Calculated properties

gaseous Ru(acac)⁻, quintet, anion of: (acetylacetonato)ruthenium by ωB97M-V//ωB97X-D3(BJ) (remark: the singlet is spin-contaminated, so the true gap may differ much) => ΔE_elec(singlet − quintet) 0.32 eV